Simulation summary

r2SCAN+rVV10 predicts that the reaction O-H* + AlEt3 → O-AlEt2* + C2H6 (AlEt3 = triethylaluminium) on amorphous SiO2 surface bearing 4.1 OH groups per nm² (1.45 nm² cell) (remark: this method missed its lab check on barriers; one patch of a glass that a learned potential made; the slab has a lower form) has an E_TS − E_IS, with the adsorbed state as initial state (IS) of 0.23 eV and a ΔE_TS (vs. separated reactants) of -1.02 eV.
optB88-vdW//rev-vdW-DF2 predicts that the reaction SiHCl2* → SiCl2* + H* on Si-terminated TaSi2(10-12) (remark: not checked against measurements) has a ΔE_rxn (species adsorbed separately) of -0.08 eV.
PBEsol on r2SCAN geometries gives vacancy-mediated migration of Co in titanium disilicide (TiSi2) (Fddd, no. 70) (on Ti's site, paired with a vacancy of Ti, axes a < b < c, rich limits set by the pure elements or spontaneous vacancies, ignoring other compounds) (remark: the same calculation in r2SCAN missed its lab check; a structure wasn't relaxed in its final electronic state; an upper bound; diffusion in real samples may be far faster) a Q with thermal equilibrium vacancies (Ti-rich limit) of 7.94 eV and a Q with thermal equilibrium vacancies (Si-rich limit) of 5.93 eV.
ωB97M-V/SMD//B3LYP-D4 with 12 explicit outer waters gives [ScCl(H2O)7]2+ in water (square antiprismatic, singlet) an intrinsic atomic orbital charge summed over the explicit outer waters of 0.62 e.
HSE06+D3(BJ) predicts that an O dangling bond backed by one Si near the amorphous SiO2/monolayer MoS2 interface (0.5 Å into the amorphous SiO2 from interface 1) (remark: one site in one model; a metastable level; includes a wider rearrangement of the stack; not converged with the cell's size; this method missed its lab check; includes rebonding) has a vertical level above valence band of monolayer MoS2 (charge 0 to -1) of 1.62 eV, an E_relax after vertical transition (0 → -1) of 0.84 eV, a vertical level above valence band of monolayer MoS2 (charge -1 to 0) of 0.23 eV, an E_relax after vertical transition (-1 → 0) of 0.55 eV and a ΔQ between the relaxed geometries of charge states 0 and -1 of 73.9 amu^½ Å.
r2SCAN+rVV10 gives Be-substituted wurtzite ZnO (41.7% cation-site substitution) (stress-free, one quasi-random Zn28Be20O48 cell, single domain) a frozen-ion piezoelectric stress coefficient e33 of -0.63 C/m2, an ion-relaxation contribution to e33 of 1.49 C/m2 and a clamped-ion component C33 of the elastic tensor of 387 GPa.
ωB97M-V//PBE0-D3(BJ) gives the gas-phase reaction In(NEtMe) → In + NEtMe (remark: not checked against measurements; spin-orbit coupling is treated only roughly) an enthalpy of bond dissociation at 298 K of 237.9 kJ/mol, a ΔG (298 K, 1 bar) of 199 kJ/mol, a ΔG (500 K, 1 bar) of 173 kJ/mol and a ΔG (700 K, 1 bar) of 147 kJ/mol.
PBEsol ΔSCF on r2SCAN+rVV10 geometries gives a C atom (bonded to 3 H and Al, and to Ir of the surface) of intact adsorbed AlMe2(OiPr) on bare Ir(111) slab (coverage 0.98 per nm²) (remark: its lab check passed, but had no case like this; partly dissociated, with a bond stretched by over 18%) an E_B(C 1s) (E_F = 0, calibrated to one experimental line) of 283.70 eV.
scalar-relativistic PBE0 predicts that the carbon–zirconium neutral-atom pair in isolation (lowest electronic state found, relative to the separate atoms) (remark: not checked against measurements) has an interaction energy at a separation of 1.5 Å of -3.623 eV.
PBE0-D3(BJ)//ωB97X-D3(BJ) gives the gas-phase dissociation Si(nPr)(OMe)3 → Si(OMe)3 + nPr (remark: not checked against measurements) a bond dissociation energy D_0 of 3.82 eV.
r2SCAN+rVV10 predicts that the reaction Ge2H6(g) → GeH3* + GeH3* (dissociative adsorption) at the two atoms of the upper terrace's last dimer (bare Si and bare Si) on otherwise hydrogen-terminated Si(001) 2x1 surface with rebonded SB-type steps (4.73 nm² cell) has a ZPE shift of the forward reaction barrier, from the adsorbed state of -0.06 eV, a ZPE correction to the transition state energy, referenced to the separated reactants of -0.05 eV and a ZPE correction to the adsorption energy of the unreacted adsorbed state of 0.01 eV.
a collision-limit estimate on PBE0-D3(BJ) gives the gas-phase reaction Cu(nacnac)(N2) → Cu(nacnac) + N2 (nacnac: N,N'-dimethyl-2,4-pentanediiminato) (remark: not checked against measurements) a log10 of the upper-bound first-order rate constant (s⁻¹) in the high-pressure limit at 200 °C of 10.4, a log10 of the upper-bound first-order rate constant (s⁻¹) in the high-pressure limit at 300 °C of 11.6 and a log10 of the upper-bound first-order rate constant (s⁻¹) in the high-pressure limit at 400 °C of 12.4.
HSE06 (relaxed in HSE06) predicts that an O vacancy in amorphous InGaZnO4 of low density (5.53 g/cm³) (168-atom sample no. 2) (remark: a learned potential made the glass; not checked against measurements) has a long-range E_m from the lowest-energy site in the +2 charge state of 1.66 eV.
r2SCAN+rVV10//rev-vdW-DF2 predicts that the reaction CN* → C* + N* on Mo(111) (remark: not checked against measurements) has a ΔE_rxn (species adsorbed separately) of -0.16 eV.
transition-state theory on RPBE with PBEsol's prefactor predicts that a single Ir adatom at an A step (with a square microfacet) of Rh(111) (remark: the same calculation in r2SCAN+rVV10 missed its lab check on barriers; the adatom is metastable, as it's lower once it enters or rearranges the surface; the prefactor is assumed, and may be tenfold off) has a k_ex,down per path (T = 25 °C) of 1.4e+09 s⁻¹, a k_ex,down per path (T = 100 °C) of 6.2e+09 s⁻¹, a k_ex,down per path (T = 250 °C) of 3.4e+10 s⁻¹ and a k_ex,down per path (T = 400 °C) of 8.6e+10 s⁻¹.
ωB97M-V//ωB97X-D3(BJ) predicts that the gas-phase dipolar dissociation e⁻ + NbF5(CO) → NbF5⁻ + CO⁺ + e⁻ (remark: not checked against measurements) has a thermodynamic threshold (T = 0 K) of 12.57 eV.
HSE06 gives regular Hf-O bonding site near the all-amorphous interface of HfO2 on InGa3Zn2O8 (1.6 Å into the amorphous HfO2 from interface 2, total charge 0, reaction: Hf-O + HF → Hf-F + H-O) (remark: one path at one site in one model; a doubtful saddle; no saddle lies above both ends; more than one step, with one saddle converged; not checked against measurements) an E_TS − E_FS of 1.14 eV.
r2SCAN-D4//PBE0-D3(BJ) predicts that the gas-phase reaction PtMe2(cod) + HF → PtMeF(cod) + CH4 (cod: 1,5-cyclooctadiene) (remark: not checked against measurements; the barrier from the reactants' complex may be much higher) has a ΔH^‡ at 298 K for one step, referenced to isolated reactants of 61.7 kJ/mol.
PBE0-D3(BJ)/SMD//B3LYP-D4 gives the aqueous cleavage of the Si-O bond of Si(CH(CH3)2)(OH)2-OSiH3 (a cluster model of a low-k film or a silane's monolayer) by water (3 further explicit waters, in pure water, associative path) (remark: this method missed its lab check; in ωB97M-V/SMD it lies below a neighboring minimum, so is no barrier from that side) a free energy of TS1 with respect to the isolated reactants at 25 °C (Si–O formation with 2 H transfers) of 100.0 kJ/mol and a Gibbs free energy of TS2 (Si–O bond cleavage with H transfer) relative to the separated reactants at 25 °C of 103.0 kJ/mol.
LDA gives Ce-doped polar orthorhombic HfO2 (Pca2₁) with Ce on 25% of cation sites (stress-free, one quasi-random Hf24Ce8O64 cell, uniform polarization reversal through the tetragonal structure) (remark: the same calculation in r2SCAN+rVV10 missed its lab check; the tetragonal structure is distorted; real films switch at far lower fields) an intrinsic E_c from the steepest slope of the path (forward) of 5.9 MV/cm and an intrinsic coercive field from the maximum slope of the switching path, backward of 5.5 MV/cm.
r2SCAN ΔSCF on r2SCAN+rVV10 geometries predicts that a surface Ru atom (bonded to 9 Ru, and to 2 C of the adsorbate; 0.1 Å above the adsorbate-free surface's top heavy atom; one of 2 alike) beside reacted thiophene (rearranged) on bare Ru(0001) slab (coverage 0.99 per nm²) (remark: its lab check passed, but had no case like this; other products may be lower) has an E_B(Ru 3d5/2) (E_F = 0, calibrated to one experimental line) of 279.66 eV, a Ru 3d5/2 core-level shift with respect to the substrate line of -0.33 eV, an initial-state term of ΔE_B(Ru 3d5/2) relative to the substrate line of -0.34 eV and a final-state relaxation term in BE(Ru 3d5/2) − BE(substrate Ru 3d5/2) of 0.01 eV.
ωB97M-V//r2SCAN+rVV10 gives the reaction Al* + 3 F* + 3 Si(CH3)3(OCH3)(g) → Al vacancy + Al(OCH3)3(g) + 3 SiF(CH3)3(g) at a top Al atom (originally bonded to 3 O and 3 F) on fluorinated α-Al2O3(0001) with 15.3 F/nm² (1.37 nm² cell) (remark: r2SCAN+rVV10 missed its lab check on which materials etch) an overall reaction energy, normalized per atom removed of 4.62 eV.
r2SCAN+rVV10 predicts that the etch step (*Ge)SiI3 + HF(g) + H2O(g) → *GeH + H2O(g) + SiI3F(g) (HF breaking the last Si-Ge back bond, with H2O as the proton's relay) on Ge(111), with one H on each top Ge atom (1.25 nm² cell) (remark: its k-points omit Γ, so the gap may be too wide) has a vacuum-aligned HOMO level of the starting slab of -4.91 eV, a slab LUMO energy vs. vacuum before the reaction step of -3.42 eV, an E_HOMO − E_vac of the slab (after the step, any gaseous product desorbed) of -4.69 eV and an E_LUMO − E_vac of the slab (after the step, any gaseous product desorbed) of -3.20 eV.
ωB97M(2) with measured sublimation enthalpies predicts that Ta(s) growth from the gas-phase reactants TaCl5 + 5 AlI3 with 5 AlClI2 and 5/2 I2 as gaseous by-products (remark: the same calculation in ωB97M-V missed its lab check) has a reaction enthalpy at 298 K of 3.77 eV.